{"compound": "Pd/Pd(100) at +2% strain, 450 K and 0.1 ML/s", "method": "VASP (PBE)", "on-terrace diffusion activation energy Ea [eV]": 0.761, "log₁₀ of the surface density of islands in 1/cm²": 12.50, "bare seed fraction at 1 ML [%]": 27.9, "atoms incorporated in the seed via site exchange [%]": 0.0}
{"compound": "Au on Pd(100) at −2% strain, at 340 K and 0.2 ML/s", "method": "VASP (PBE)", "on-terrace diffusion activation energy Ea [eV]": 0.552, "step-descent barrier [eV]": 0.488, "log₁₀ of the surface density of islands in 1/cm²": 12.52, "bare seed fraction at 1 ML [%]": 3.71, "atoms incorporated in the seed via site exchange [%]": 0.0}
{"compound": "Rh on Rh(100), at 600 K and 0.5 ML/s", "method": "VASP (PBE)", "on-terrace diffusion activation energy Ea [eV]": 0.800, "step-descent barrier [eV]": 1.03, "log₁₀ of the surface density of islands in 1/cm²": 12.41, "bare seed fraction at 1 ML [%]": 29.4, "atoms incorporated in the seed via site exchange [%]": 0.0}